Relaxed structures from a DFT study of V at the coincidence interface of Mo(110) with β-Si3N4(0001)

They can include metastable forms and reference structures, such as a clean host or a free molecule. Learned potentials proposed many of the starting structures, and made any amorphous part.

A periodic cell (Mo89N64Si48V), relaxed in r2SCAN with the first 43 atoms held:
202
Lattice="0 7.7175 0 -13.6428 0 0 -1.589 -1.1952 25.0863" pbc="T T T"
Mo -8.42 0.877 0.298
Mo -11.044 1.123 0.42
Mo -5.679 1.087 0.377
Mo -12.134 3.573 0.398
Mo -6.43 3.648 0.365
Mo -1.152 3.65 0.389
Mo -9.145 3.692 0.401
Mo -12.894 6.326 0.419
Mo -1.97 6.362 0.403
Mo -0.095 1.065 0.539
Mo -3.803 3.901 0.468
Mo -4.747 6.328 0.488
Mo -2.956 1.171 0.599
Mo -10.226 6.048 0.669
Mo -7.429 6.262 0.733
N -11.529 1.501 22.033
N -2.222 1.028 22.066
N -6.637 1.457 22.091
Si -14.833 2.458 22.116
N -9.056 4.964 22.099
N -4.761 5.199 22.065
N -13.46 5.405 22.12
Si -10.848 -0.092 22.189
Si -8.401 1.648 22.213
Si -4.013 3.615 22.18
N -2.261 3.849 22.215
Si -1.586 5.47 22.223
Si -7.99 6.339 22.232
N -9.079 0.025 22.329
N -4.514 -0.034 23.431
Si -12.052 2.371 23.426
N -13.751 2.521 23.428
Si -2.784 0.249 23.51
Si -5.623 1.343 23.496
Si -12.49 5.491 23.542
Si -5.175 6.053 23.508
N -11.491 -0.788 23.635
N -8.998 2.539 23.582
N -4.45 2.666 23.573
N -11.335 4.028 23.596
Si -9.538 4.213 23.588
N -6.906 6.341 23.62
N -2.11 6.243 23.74
Mo -10.154 2.356 2.58
Mo -7.409 2.4 2.604
Mo -0.168 4.975 2.604
Mo -11.982 7.515 2.646
Mo -6.5 -0.108 2.721
Mo -12.902 2.391 2.701
Mo -4.703 2.438 2.676
Mo -1.972 2.444 2.659
Mo -11.078 4.909 2.686
Mo -8.312 4.924 2.747
Mo -5.594 4.967 2.726
Mo -2.882 5.01 2.678
Mo -9.248 7.547 2.685
Mo -1.071 7.537 2.673
Mo -3.809 7.555 2.681
Mo -13.801 1.115 4.891
Mo -11.069 1.099 4.902
Mo -8.352 1.108 4.89
Mo -5.604 1.12 4.895
Mo -2.878 1.117 4.911
Mo -11.989 3.664 4.897
Mo -9.25 3.662 4.894
Mo -6.513 3.675 4.914
Mo -3.776 3.694 4.913
Mo -1.066 3.699 4.911
Mo -12.889 6.249 4.892
Mo -10.17 6.249 4.903
Mo -7.432 6.256 4.923
Mo -4.703 6.253 4.923
Mo -1.97 6.264 4.911
Mo -11.986 -0.175 7.126
Mo -9.241 -0.173 7.122
Mo -6.51 -0.171 7.15
Mo -3.778 -0.168 7.149
Mo -1.066 -0.171 7.137
Mo -12.894 2.402 7.132
Mo -10.157 2.393 7.114
Mo -7.415 2.406 7.124
Mo -4.688 2.406 7.124
Mo -1.974 2.41 7.137
Mo -11.076 4.961 7.127
Mo -8.347 4.971 7.121
Mo -5.593 4.981 7.144
Mo -13.802 4.97 7.152
Mo -2.88 4.981 7.168
Mo -11.077 1.129 9.328
Mo -8.32 1.118 9.329
Mo -5.606 1.074 9.345
Mo -9.241 3.677 9.339
Mo -6.524 3.689 9.297
Mo -12.879 6.258 9.339
Mo -2.9 1.094 9.365
Mo -13.835 1.167 9.371
Mo -11.953 3.663 9.386
Mo -3.79 3.687 9.395
Mo -1.074 3.705 9.399
Mo -10.158 6.227 9.357
Mo -7.41 6.237 9.364
Mo -4.723 6.242 9.434
Mo -1.996 6.272 9.423
V -4.747 2.417 11.338
Mo -9.181 -0.146 11.406
Mo -12.022 -0.132 11.471
Mo -7.373 2.416 11.492
Mo -13.586 4.981 11.505
Mo -1.053 -0.162 11.555
Mo -6.469 -0.077 11.642
Mo -10.182 2.341 11.589
Mo -12.89 2.372 11.582
Mo -8.3 4.838 11.557
Mo -10.96 5.044 11.603
Mo -5.639 4.973 11.642
Mo -2.86 5.009 11.649
Mo -3.811 -0.046 11.729
Mo -2.154 2.281 11.722
N -2.371 0.679 13.132
N -11.557 1.411 13.342
N -2.371 3.658 13.346
N -6.795 1.334 13.449
Si -4.122 3.51 13.465
N -9.156 4.982 13.515
N -4.679 5.186 13.491
Si -1.36 6.1 13.467
Si -10.902 -0.305 13.573
Si -8.533 1.6 13.576
Si -14.311 3.348 13.576
Si -8.029 6.33 13.575
N -9.173 -0.039 13.662
N -13.675 5.003 13.788
N -4.61 0.011 14.716
Si -2.851 0.254 14.801
Si -5.71 1.397 14.831
Si -12.052 2.222 14.847
N -11.373 3.849 14.841
Si -9.624 4.073 14.9
Si -5.26 6.093 14.857
N -13.794 2.46 14.967
N -8.92 2.478 15.012
N -4.62 2.767 14.951
Si -12.448 5.213 15.01
N -7.018 6.259 14.984
N -2.046 6.438 14.997
N -11.459 6.654 15.024
N -2.335 1.085 16.279
N -11.597 1.399 16.332
N -6.634 1.427 16.342
Si -1.233 2.455 16.324
Si -4.049 3.665 16.34
N -2.281 3.878 16.275
N -4.78 5.274 16.335
Si -10.864 -0.198 16.423
N -9.105 -0.01 16.4
Si -8.391 1.607 16.415
N -9.123 4.898 16.374
N -13.44 5.296 16.445
Si -1.559 5.487 16.375
Si -8.047 6.291 16.408
N -4.571 0.012 17.734
Si -2.814 0.211 17.742
Si -5.619 1.431 17.768
Si -12.118 2.267 17.759
N -13.889 2.407 17.774
N -8.869 2.471 17.848
N -4.554 2.841 17.794
N -11.396 3.878 17.796
Si -9.629 4.064 17.817
Si -5.286 6.115 17.78
N -7.052 6.278 17.84
N -2.055 6.334 17.817
Si -12.44 5.298 17.859
N -11.374 6.705 17.87
N -2.291 1.031 19.2
N -11.607 1.44 19.209
N -6.6 1.463 19.226
Si -1.231 2.444 19.216
Si -4.035 3.669 19.245
N -2.275 3.866 19.235
N -4.798 5.261 19.221
Si -10.844 -0.151 19.291
N -9.085 0.023 19.319
Si -8.364 1.633 19.291
N -9.105 4.909 19.253
N -13.437 5.345 19.286
Si -1.567 5.481 19.276
Si -8.039 6.316 19.294
Si -2.801 0.191 20.647
Si -12.104 2.321 20.623
N -13.869 2.448 20.639
N -11.361 -0.963 20.747
N -4.563 0.002 20.675
Si -5.608 1.427 20.662
N -8.863 2.483 20.728
N -4.523 2.813 20.688
N -11.384 3.932 20.714
Si -9.606 4.088 20.705
Si -12.43 5.352 20.708
Si -5.28 6.103 20.668
N -7.039 6.31 20.729
N -2.076 6.305 20.731

A periodic cell (Mo89N64Si48V), relaxed in r2SCAN with the first 43 atoms held:
202
Lattice="0 7.7175 0 -13.6428 0 0 -1.589 -1.1952 25.0863" pbc="T T T"
Mo -8.42 0.877 0.298
Mo -11.044 1.123 0.42
Mo -5.679 1.087 0.377
Mo -12.134 3.573 0.398
Mo -6.43 3.648 0.365
Mo -1.152 3.65 0.389
Mo -9.145 3.692 0.401
Mo -12.894 6.326 0.419
Mo -1.97 6.362 0.403
Mo -0.095 1.065 0.539
Mo -3.803 3.901 0.468
Mo -4.747 6.328 0.488
Mo -2.956 1.171 0.599
Mo -10.226 6.048 0.669
Mo -7.429 6.262 0.733
N -11.529 1.501 22.033
N -2.222 1.028 22.066
N -6.637 1.457 22.091
Si -14.833 2.458 22.116
N -9.056 4.964 22.099
N -4.761 5.199 22.065
N -13.46 5.405 22.12
Si -10.848 -0.092 22.189
Si -8.401 1.648 22.213
Si -4.013 3.615 22.18
N -2.261 3.849 22.215
Si -1.586 5.47 22.223
Si -7.99 6.339 22.232
N -9.079 0.025 22.329
N -4.514 -0.034 23.431
Si -12.052 2.371 23.426
N -13.751 2.521 23.428
Si -2.784 0.249 23.51
Si -5.623 1.343 23.496
Si -12.49 5.491 23.542
Si -5.175 6.053 23.508
N -11.491 -0.788 23.635
N -8.998 2.539 23.582
N -4.45 2.666 23.573
N -11.335 4.028 23.596
Si -9.538 4.213 23.588
N -6.906 6.341 23.62
N -2.11 6.243 23.74
Mo -10.155 2.354 2.58
Mo -7.411 2.398 2.605
Mo -0.172 4.972 2.605
Mo -11.984 7.513 2.645
Mo -6.502 -0.11 2.723
Mo -12.905 2.39 2.7
Mo -4.705 2.436 2.676
Mo -1.975 2.443 2.659
Mo -11.08 4.907 2.685
Mo -8.314 4.922 2.747
Mo -5.596 4.964 2.727
Mo -2.886 5.008 2.679
Mo -9.25 7.545 2.686
Mo -1.073 7.535 2.672
Mo -3.811 7.553 2.682
Mo -13.807 1.112 4.891
Mo -11.072 1.097 4.9
Mo -8.354 1.107 4.893
Mo -5.608 1.117 4.895
Mo -2.885 1.114 4.912
Mo -11.992 3.661 4.896
Mo -9.253 3.659 4.894
Mo -6.517 3.671 4.915
Mo -3.783 3.689 4.914
Mo -1.069 3.695 4.909
Mo -12.894 6.247 4.891
Mo -10.172 6.247 4.902
Mo -4.711 6.249 4.922
Mo -7.434 6.252 4.924
Mo -1.975 6.259 4.913
Mo -11.992 -0.18 7.123
Mo -9.248 -0.177 7.117
Mo -6.517 -0.18 7.145
Mo -3.787 -0.175 7.144
Mo -1.071 -0.171 7.137
Mo -12.898 2.4 7.129
Mo -10.16 2.388 7.111
Mo -7.416 2.407 7.13
Mo -4.702 2.407 7.134
Mo -1.983 2.404 7.139
Mo -11.08 4.959 7.123
Mo -8.345 4.961 7.125
Mo -13.806 4.964 7.151
Mo -5.604 4.963 7.157
Mo -2.885 4.984 7.157
Mo -11.078 1.124 9.323
Mo -8.322 1.12 9.319
Mo -5.632 1.06 9.314
Mo -9.234 3.672 9.327
V -6.545 3.689 9.277
Mo -12.884 6.252 9.335
Mo -2.904 1.086 9.368
Mo -13.833 1.163 9.366
Mo -11.95 3.661 9.381
Mo -3.805 3.695 9.381
Mo -1.085 3.7 9.392
Mo -10.158 6.223 9.351
Mo -7.418 6.218 9.351
Mo -4.739 6.231 9.43
Mo -2.004 6.268 9.419
Mo -9.187 -0.148 11.4
Mo -4.766 2.433 11.359
Mo -1.047 -0.174 11.544
Mo -12.018 -0.147 11.464
Mo -7.392 2.426 11.471
Mo -8.302 4.832 11.542
Mo -13.594 4.968 11.498
Mo -6.491 -0.085 11.626
Mo -10.192 2.337 11.582
Mo -12.894 2.36 11.584
Mo -10.966 5.034 11.595
Mo -5.667 5.011 11.636
Mo -3.797 -0.071 11.749
Mo -2.089 2.274 11.722
Mo -2.866 5.004 11.657
N -2.356 0.676 13.132
N -11.554 1.415 13.343
N -6.788 1.33 13.445
N -2.366 3.647 13.357
Si -4.111 3.521 13.494
N -9.146 4.983 13.508
N -4.669 5.192 13.489
Si -1.351 6.103 13.465
Si -10.899 -0.299 13.57
Si -8.524 1.598 13.567
Si -14.31 3.352 13.588
Si -8.02 6.331 13.566
N -9.168 -0.039 13.656
N -13.668 5.002 13.787
N -4.599 0.017 14.711
Si -2.84 0.255 14.803
Si -5.704 1.401 14.829
Si -12.044 2.225 14.849
N -11.365 3.852 14.839
Si -9.614 4.074 14.894
Si -5.252 6.098 14.855
N -13.785 2.464 14.973
N -8.913 2.478 15.004
N -4.619 2.773 14.968
Si -12.441 5.216 15.009
N -7.011 6.261 14.98
N -2.036 6.438 14.997
N -11.454 6.658 15.021
N -2.328 1.086 16.281
N -11.59 1.401 16.334
N -6.629 1.427 16.341
Si -1.228 2.457 16.328
N -2.276 3.881 16.281
N -4.773 5.28 16.336
Si -10.859 -0.197 16.421
N -9.1 -0.009 16.396
Si -8.386 1.608 16.41
Si -4.045 3.671 16.351
N -9.117 4.899 16.37
N -13.434 5.298 16.444
Si -1.553 5.489 16.377
Si -8.041 6.293 16.403
N -4.567 0.016 17.734
Si -2.81 0.213 17.743
Si -5.616 1.434 17.768
Si -12.113 2.269 17.76
N -13.885 2.409 17.777
N -8.865 2.472 17.844
N -4.552 2.844 17.8
N -11.391 3.879 17.795
Si -9.624 4.065 17.813
Si -5.282 6.119 17.78
N -7.048 6.28 17.838
N -2.05 6.336 17.817
Si -12.435 5.299 17.859
N -11.369 6.706 17.869
N -2.288 1.032 19.201
N -11.604 1.441 19.209
N -6.599 1.464 19.225
Si -1.229 2.446 19.218
Si -4.033 3.672 19.25
N -2.273 3.868 19.237
N -4.795 5.264 19.222
Si -10.842 -0.151 19.291
N -9.082 0.024 19.318
Si -8.363 1.634 19.288
N -9.102 4.909 19.251
N -13.434 5.346 19.286
Si -1.564 5.482 19.276
Si -8.037 6.317 19.292
Si -2.8 0.192 20.647
Si -12.102 2.321 20.624
N -13.868 2.449 20.641
N -11.359 -0.963 20.746
N -4.562 0.003 20.675
Si -5.608 1.428 20.662
N -8.862 2.483 20.727
N -4.522 2.814 20.69
N -11.383 3.932 20.714
Si -9.605 4.088 20.703
Si -12.428 5.353 20.708
Si -5.28 6.105 20.669
N -7.038 6.31 20.729
N -2.075 6.306 20.731

A periodic cell (Mo89N64Si48V, net moment 0.3 μB), relaxed in r2SCAN with the first 43 atoms held:
202
Lattice="0 7.7175 0 -13.6428 0 0 -1.589 -1.1952 25.0863" pbc="T T T"
Mo -8.42 0.877 0.298
Mo -11.044 1.123 0.42
Mo -5.679 1.087 0.377
Mo -12.134 3.573 0.398
Mo -6.43 3.648 0.365
Mo -1.152 3.65 0.389
Mo -9.145 3.692 0.401
Mo -12.894 6.326 0.419
Mo -1.97 6.362 0.403
Mo -0.095 1.065 0.539
Mo -3.803 3.901 0.468
Mo -4.747 6.328 0.488
Mo -2.956 1.171 0.599
Mo -10.226 6.048 0.669
Mo -7.429 6.262 0.733
N -11.529 1.501 22.033
N -2.222 1.028 22.066
N -6.637 1.457 22.091
Si -14.833 2.458 22.116
N -9.056 4.964 22.099
N -4.761 5.199 22.065
N -13.46 5.405 22.12
Si -10.848 -0.092 22.189
Si -8.401 1.648 22.213
Si -4.013 3.615 22.18
N -2.261 3.849 22.215
Si -1.586 5.47 22.223
Si -7.99 6.339 22.232
N -9.079 0.025 22.329
N -4.514 -0.034 23.431
Si -12.052 2.371 23.426
N -13.751 2.521 23.428
Si -2.784 0.249 23.51
Si -5.623 1.343 23.496
Si -12.49 5.491 23.542
Si -5.175 6.053 23.508
N -11.491 -0.788 23.635
N -8.998 2.539 23.582
N -4.45 2.666 23.573
N -11.335 4.028 23.596
Si -9.538 4.213 23.588
N -6.906 6.341 23.62
N -2.11 6.243 23.74
Mo -10.158 2.355 2.577
Mo -7.413 2.398 2.603
Mo -0.174 4.973 2.603
Mo -11.987 7.514 2.643
Mo -6.503 -0.108 2.719
Mo -12.907 2.39 2.699
Mo -4.706 2.437 2.676
Mo -1.977 2.444 2.658
Mo -11.084 4.908 2.683
Mo -8.315 4.923 2.745
Mo -5.598 4.965 2.726
Mo -2.887 5.01 2.679
Mo -9.252 7.545 2.683
Mo -1.076 7.536 2.672
Mo -3.813 7.554 2.68
Mo -13.813 1.114 4.889
Mo -11.077 1.097 4.898
Mo -8.359 1.107 4.883
Mo -5.611 1.119 4.891
Mo -2.888 1.116 4.911
Mo -11.997 3.662 4.892
Mo -9.258 3.66 4.889
Mo -6.519 3.673 4.912
Mo -3.786 3.691 4.913
Mo -1.074 3.697 4.908
Mo -12.898 6.248 4.889
Mo -10.177 6.248 4.899
Mo -7.44 6.254 4.922
Mo -4.713 6.253 4.919
Mo -1.979 6.261 4.909
Mo -12.003 -0.177 7.117
Mo -9.262 -0.18 7.12
Mo -6.527 -0.177 7.145
Mo -3.789 -0.172 7.145
Mo -1.079 -0.169 7.136
Mo -12.905 2.401 7.127
Mo -10.168 2.385 7.105
Mo -7.43 2.401 7.118
Mo -4.701 2.405 7.129
Mo -1.987 2.408 7.14
Mo -13.815 4.967 7.145
Mo -11.086 4.958 7.117
Mo -8.356 4.962 7.113
Mo -5.602 4.975 7.146
Mo -2.889 4.986 7.16
Mo -11.093 1.121 9.322
Mo -8.343 1.116 9.327
Mo -5.636 1.051 9.319
Mo -9.267 3.672 9.334
Mo -6.549 3.698 9.304
Mo -10.172 6.225 9.334
Mo -7.443 6.232 9.35
Mo -12.887 6.251 9.327
Mo -2.908 1.089 9.371
Mo -13.841 1.16 9.362
Mo -11.964 3.662 9.372
Mo -3.797 3.694 9.395
Mo -1.085 3.699 9.395
Mo -4.739 6.241 9.438
Mo -2.008 6.266 9.425
Mo -9.216 -0.165 11.406
Mo -4.771 2.421 11.375
Mo -12.019 -0.159 11.463
Mo -1.046 -0.179 11.54
Mo -7.426 2.417 11.489
Mo -13.582 4.972 11.499
V -11.028 5.013 11.527
Mo -6.504 -0.091 11.627
Mo -10.206 2.334 11.584
Mo -12.89 2.362 11.579
Mo -8.375 4.845 11.566
Mo -5.689 5.051 11.643
Mo -2.092 2.267 11.726
Mo -2.88 5.001 11.662
Mo -3.806 -0.063 11.767
N -2.345 0.672 13.135
N -11.553 1.41 13.344
N -6.79 1.33 13.448
N -2.356 3.645 13.357
Si -4.104 3.516 13.496
N -9.078 4.967 13.538
N -4.661 5.184 13.493
Si -1.345 6.098 13.464
Si -10.898 -0.302 13.569
Si -8.529 1.591 13.581
Si -14.298 3.35 13.586
Si -7.995 6.338 13.58
N -9.166 -0.048 13.662
N -13.657 5.001 13.784
N -4.588 0.017 14.706
Si -2.829 0.254 14.804
Si -5.698 1.399 14.83
Si -12.034 2.224 14.85
N -11.352 3.851 14.836
Si -9.601 4.072 14.905
Si -5.238 6.098 14.858
N -13.776 2.465 14.974
N -8.915 2.469 15.016
N -4.612 2.77 14.972
Si -12.433 5.211 15.008
N -6.992 6.274 14.995
N -2.028 6.435 14.997
N -11.445 6.651 15.021
N -2.319 1.084 16.281
N -11.584 1.397 16.334
N -6.623 1.426 16.343
Si -1.22 2.456 16.328
N -2.269 3.878 16.282
N -4.762 5.28 16.34
Si -10.852 -0.201 16.421
N -9.092 -0.014 16.401
Si -8.38 1.603 16.418
Si -4.038 3.669 16.354
N -9.105 4.896 16.379
N -13.426 5.294 16.443
Si -1.545 5.486 16.377
Si -8.03 6.291 16.41
N -4.561 0.015 17.734
Si -2.803 0.212 17.743
Si -5.611 1.433 17.77
Si -12.107 2.266 17.76
N -13.879 2.408 17.778
N -8.86 2.469 17.849
N -4.546 2.843 17.802
N -11.385 3.876 17.795
Si -9.618 4.062 17.818
Si -5.275 6.119 17.783
N -7.04 6.279 17.845
N -2.044 6.335 17.817
Si -12.43 5.297 17.859
N -11.364 6.703 17.869
N -2.284 1.031 19.201
N -11.601 1.439 19.211
N -6.595 1.462 19.226
Si -1.225 2.445 19.217
N -2.269 3.867 19.238
N -4.79 5.264 19.225
Si -10.838 -0.153 19.292
N -9.079 0.022 19.321
Si -8.359 1.632 19.292
Si -4.029 3.671 19.251
N -9.098 4.908 19.255
N -13.43 5.344 19.285
Si -1.56 5.481 19.276
Si -8.033 6.316 19.296
Si -2.798 0.191 20.647
Si -12.101 2.32 20.623
N -13.866 2.448 20.641
N -11.358 -0.964 20.747
N -4.56 0.003 20.676
Si -5.605 1.428 20.663
N -8.861 2.482 20.728
N -4.52 2.813 20.691
N -11.381 3.931 20.714
Si -9.603 4.087 20.705
Si -12.427 5.352 20.709
Si -5.277 6.105 20.669
N -7.036 6.31 20.732
N -2.072 6.305 20.73

A periodic cell (Mo90N64Si48V, net moment 1.2 μB), relaxed in r2SCAN with the first 43 atoms held:
203
Lattice="0 7.7175 0 -13.6428 0 0 -1.589 -1.1952 25.0863" pbc="T T T"
Mo -8.42 0.877 0.298
Mo -11.044 1.123 0.42
Mo -5.679 1.087 0.377
Mo -12.134 3.573 0.398
Mo -6.43 3.648 0.365
Mo -1.152 3.65 0.389
Mo -9.145 3.692 0.401
Mo -12.894 6.326 0.419
Mo -1.97 6.362 0.403
Mo -0.095 1.065 0.539
Mo -3.803 3.901 0.468
Mo -4.747 6.328 0.488
Mo -2.956 1.171 0.599
Mo -10.226 6.048 0.669
Mo -7.429 6.262 0.733
N -11.529 1.501 22.033
N -2.222 1.028 22.066
N -6.637 1.457 22.091
Si -14.833 2.458 22.116
N -9.056 4.964 22.099
N -4.761 5.199 22.065
N -13.46 5.405 22.12
Si -10.848 -0.092 22.189
Si -8.401 1.648 22.213
Si -4.013 3.615 22.18
N -2.261 3.849 22.215
Si -1.586 5.47 22.223
Si -7.99 6.339 22.232
N -9.079 0.025 22.329
N -4.514 -0.034 23.431
Si -12.052 2.371 23.426
N -13.751 2.521 23.428
Si -2.784 0.249 23.51
Si -5.623 1.343 23.496
Si -12.49 5.491 23.542
Si -5.175 6.053 23.508
N -11.491 -0.788 23.635
N -8.998 2.539 23.582
N -4.45 2.666 23.573
N -11.335 4.028 23.596
Si -9.538 4.213 23.588
N -6.906 6.341 23.62
N -2.11 6.243 23.74
Mo -10.15 2.346 2.57
Mo -7.408 2.391 2.596
Mo -0.168 4.966 2.595
Mo -11.981 7.508 2.633
Mo -6.496 -0.114 2.715
Mo -12.902 2.384 2.693
Mo -4.701 2.433 2.671
Mo -1.971 2.438 2.651
Mo -11.077 4.899 2.676
Mo -8.307 4.914 2.737
Mo -5.593 4.961 2.717
Mo -2.881 5.005 2.673
Mo -9.246 7.536 2.678
Mo -3.809 7.549 2.675
Mo -1.07 7.529 2.666
Mo -13.801 1.1 4.876
Mo -11.062 1.084 4.88
Mo -8.344 1.097 4.873
Mo -5.604 1.108 4.881
Mo -2.879 1.106 4.9
Mo -11.982 3.646 4.874
Mo -9.245 3.649 4.875
Mo -6.507 3.664 4.901
Mo -3.778 3.678 4.897
Mo -1.067 3.683 4.894
Mo -12.884 6.234 4.873
Mo -10.163 6.236 4.881
Mo -7.426 6.243 4.908
Mo -4.702 6.243 4.906
Mo -1.972 6.25 4.892
Mo -11.98 -0.202 7.094
Mo -9.236 -0.196 7.097
Mo -6.505 -0.191 7.133
Mo -3.782 -0.184 7.125
Mo -1.065 -0.188 7.109
Mo -12.887 2.378 7.094
Mo -10.149 2.367 7.088
Mo -7.415 2.389 7.106
Mo -4.684 2.393 7.114
Mo -1.976 2.389 7.12
Mo -13.799 4.941 7.107
Mo -11.066 4.933 7.103
Mo -8.337 4.947 7.095
Mo -5.588 4.962 7.132
Mo -2.876 4.973 7.145
Mo -5.621 1.048 9.303
Mo -13.82 1.126 9.322
Mo -11.062 1.106 9.278
Mo -8.312 1.094 9.312
Mo -11.947 3.648 9.322
Mo -9.234 3.651 9.326
Mo -6.521 3.686 9.288
Mo -12.892 6.208 9.279
Mo -10.133 6.198 9.307
Mo -7.411 6.224 9.344
Mo -2.895 1.072 9.356
Mo -3.775 3.681 9.376
Mo -1.06 3.655 9.368
Mo -4.708 6.238 9.44
Mo -1.985 6.231 9.359
Mo -12.007 -0.314 11.336
Mo -9.223 -0.158 11.393
Mo -4.736 2.418 11.362
Mo -1.075 -0.231 11.488
Mo -10.165 2.331 11.518
Mo -7.387 2.407 11.488
Mo -8.301 4.844 11.548
Mo -13.594 4.891 11.461
Mo -6.47 -0.084 11.628
Mo -12.838 2.304 11.592
Mo -10.97 4.968 11.561
Mo -5.655 5.021 11.648
Mo -3.803 -0.041 11.69
Mo -2.043 2.313 11.715
Mo -2.843 4.998 11.663
N -2.236 0.744 13.222
V -13.725 0.85 13.42
N -2.369 3.672 13.373
Si -10.984 -0.204 13.527
N -6.814 1.329 13.458
Si -4.117 3.512 13.498
N -9.148 4.991 13.512
N -4.685 5.176 13.507
Si -1.328 6.114 13.468
N -9.22 -0.019 13.648
N -11.651 1.463 13.552
Si -8.55 1.609 13.569
Si -14.314 3.414 13.576
Si -8.054 6.363 13.567
N -13.648 5.016 13.802
N -4.61 0.019 14.717
Si -2.863 0.256 14.821
Si -5.717 1.403 14.831
N -11.354 3.941 14.914
Si -9.597 4.112 14.909
Si -5.272 6.1 14.852
Si -11.981 2.341 14.989
N -13.793 2.451 14.975
N -8.941 2.496 15.011
N -4.622 2.767 14.978
Si -12.446 5.282 15.029
N -7.031 6.287 14.979
N -2.049 6.438 15.005
N -11.514 6.744 15.017
N -2.331 1.088 16.296
N -6.641 1.439 16.345
N -2.29 3.889 16.293
N -4.793 5.286 16.339
Si -10.868 -0.164 16.429
N -9.112 0.013 16.397
N -11.577 1.448 16.411
Si -8.396 1.628 16.414
Si -1.256 2.47 16.357
Si -4.066 3.679 16.354
N -9.114 4.924 16.387
Si -1.568 5.498 16.388
Si -8.045 6.32 16.409
N -13.447 5.313 16.457
N -4.575 0.024 17.737
Si -2.821 0.218 17.758
Si -5.626 1.442 17.771
Si -12.119 2.296 17.82
N -13.893 2.429 17.789
N -4.56 2.85 17.804
N -11.398 3.903 17.826
Si -9.627 4.084 17.826
Si -5.292 6.128 17.784
N -7.054 6.301 17.843
N -2.064 6.342 17.828
N -8.869 2.49 17.85
Si -12.444 5.32 17.872
N -11.38 6.727 17.869
N -2.293 1.039 19.209
N -11.609 1.449 19.239
N -6.604 1.471 19.228
Si -1.24 2.456 19.231
N -2.282 3.875 19.243
N -4.803 5.27 19.223
Si -10.845 -0.142 19.299
N -9.088 0.035 19.318
Si -8.366 1.645 19.291
Si -4.043 3.678 19.253
N -9.105 4.922 19.261
N -13.442 5.357 19.293
Si -1.572 5.488 19.285
Si -8.04 6.33 19.298
Si -12.106 2.33 20.644
N -13.871 2.457 20.644
N -11.36 -0.961 20.746
N -4.565 0.007 20.675
Si -2.805 0.194 20.654
Si -5.611 1.431 20.664
N -8.864 2.489 20.729
N -4.526 2.816 20.689
N -11.386 3.938 20.722
Si -9.607 4.093 20.709
Si -12.431 5.357 20.713
Si -5.282 6.108 20.673
N -7.039 6.317 20.731
N -2.081 6.309 20.735
